ZnO, carbon interstitial (C_i), charge +1, 1 unpaired electron, no free-carrier scattering, averaged over directions by r2SCAN + T-matrix and Boltzmann transport (remark: this method missed its lab check on dopants that give free carriers; the defect's scattering is probably a little low; leaves out scattering by the defect's spin or reorientation; rough, as an atom is too loosely held to be harmonic) -> defect concentration at which κ_latt(300 K) is 10% below its defect-free value 1.4e+19 per cm³, defect concentration at which κ_latt(300 K) is 50% below its defect-free value 2.2e+20 per cm³
beta-SiC, chromium incorporated on the silicon sublattice (CrSi), charge +1, 1 unpaired electron, no free-carrier scattering by r2SCAN + T-matrix and Boltzmann transport (remark: this method missed its lab check on dopants that give free carriers; the defect's scattering is probably a little low; leaves out scattering by the defect's spin or reorientation; may not be converged in the phonon mesh) -> defect concentration at which κ_latt(300 K) is 10% below its defect-free value 6.8e+18 per cm³, defect concentration at which κ_latt(300 K) is 50% below its defect-free value 1.5e+20 per cm³
AlN, arsenic interstitial (As_i), neutral, 1 unpaired electron, averaged over directions by HSE06 (partly with r2SCAN force constants) + T-matrix and Boltzmann transport (remark: the same calculation in r2SCAN missed its lab check; leaves out scattering by the defect's spin or reorientation) -> defect concentration at which κ_latt(300 K) is 10% below its defect-free value 1.7e+18 per cm³, defect concentration at which κ_latt(300 K) is 50% below its defect-free value 3e+19 per cm³